First-principles data

We ran HSEsol on a substitutional Ge impurity at the N site (GeN) (site 5 of 6) in trigonal In₂Ga₃AlN₆ (P3m1) (dopant: Ge, 4.17%) (remark: doubtful: the step to a band edge, which was taken from another method's bands, may not hold here) and found that its theoretical highest occupied to lowest unoccupied eigenvalue gap is 0.000 eV. We ran PBE+D3(BJ) on neutral H at an interstitial site (Hᵢ) in trigonal ordered In₀.₇₅Ga₀.₂₅N (P3m1) (32 atoms per supercell) and found that its theoretical highest occupied to lowest unoccupied eigenvalue gap is 0.000 eV. We ran DFT (PBEsol) on a neutral Hg monovacancy (VHg) in beta-HgS (F4̄3m) (32 atoms per supercell) and found that its theoretical highest occupied to lowest unoccupied eigenvalue gap is 0.000 eV. We ran PBE0 on a substitutional N impurity at the O site (NO) (next to 1 Hf and 2 Ti) in monoclinic ordered Hf₀.₅Ti₀.₅O₂ (Cm) (dopant: N, 12.5%) and found that its theoretical highest occupied to lowest unoccupied eigenvalue gap is 2.995 eV, its net magnetic moment of the simulation cell (spin only) is 1 μ_B and its highest spin magnetic moment among all atomic sites is 0.567 μ_B. We ran rSCAN on orthorhombic Si₆CGe₅ (Pmm2) and found that its theoretical highest occupied to lowest unoccupied eigenvalue gap is 0.000 eV. When a substitutional Nb impurity at the Ti site (NbTi) (site 1 of 2) in orthorhombic ordered Hf₀.₂₅Zr₀.₂₅Ti₀.₅Se₂ (Pmm2) (1-in-4 replacement) is calculated with r2SCANh, the theoretical highest occupied to lowest unoccupied eigenvalue gap is 0.000 eV. When neutral interstitial P (Pᵢ) in tetragonal KMgP (P4/nmm) (24 atoms per supercell) is calculated with r2SCAN meta-GGA, the theoretical highest occupied to lowest unoccupied eigenvalue gap is 0.000 eV. When neutral interstitial Ge (Geᵢ) in monoclinic ordered Ge₀.₇Si₀.₃ (Cm) (30 atoms per supercell) is calculated with GFN1-xTB (tight binding), the theoretical highest occupied to lowest unoccupied eigenvalue gap is 0.000 eV. We ran r2SCAN meta-GGA on a substitutional N impurity at the O site (NO) (next to 1 Sb and 1 Ta) in tetragonal K₂TaSbO₆ (P4/mmm) (dopant: N, 16.7%) (remark: doubtful: the cell's symmetry or starting geometry may have kept it from a lower structure) and found that its theoretical highest occupied to lowest unoccupied eigenvalue gap is 0.000 eV. When a neutral Ga monovacancy (VGa) in trigonal ordered CuGa₀.₅In₀.₅O₂ (P3̄m1) (32 atoms per supercell) is calculated with HSE06 hybrid DFT, the theoretical highest occupied to lowest unoccupied eigenvalue gap is 0.000 eV, the net magnetic moment of the simulation cell (spin only) is 3 μ_B and the highest spin magnetic moment among all atomic sites is 0.283 μ_B. When monoclinic ZrSe₂ (P2₁/c) is calculated with DFT (PBEsol), the theoretical highest occupied to lowest unoccupied eigenvalue gap is 0.157 eV. We ran DFT-LDA on a substitutional Ta impurity at the W site (TaW) (next to 6 Te) in hexagonal WSeTe (P6̄m2) (dopant: Ta, 25%) (remark: doubtful: the moment doesn't fit the electron count, so bands are partly filled on this k-mesh) and found that its theoretical highest occupied to lowest unoccupied eigenvalue gap is 0.000 eV. When neutral P on the Ga site (PGa) in chalcopyrite Ga₀.₅Al₀.₅P (32 atoms per supercell) is calculated with DFT (PBEsol), the theoretical highest occupied to lowest unoccupied eigenvalue gap is 0.000 eV. We ran DFT (PBEsol) on a substitutional Ag impurity at the Pt site (AgPt) in half-Heusler YPtBi (1-in-8 replacement) and found that its theoretical highest occupied to lowest unoccupied eigenvalue gap is 0.000 eV. We ran mBJ on a substitutional Pb impurity at the Ga site (PbGa) in monoclinic K₂NaGaAs₂ (C2/c) (1-in-4 replacement) and found that its theoretical highest occupied to lowest unoccupied eigenvalue gap is 0.129 eV. We ran B3LYP on a substitutional Zn impurity at the Li site (ZnLi) in orthorhombic Li₂Se (Immm) (+0.5% equibiaxial strain parallel to (110), Zn doping level 12.5%) and found that its theoretical highest occupied to lowest unoccupied eigenvalue gap is 0.000 eV.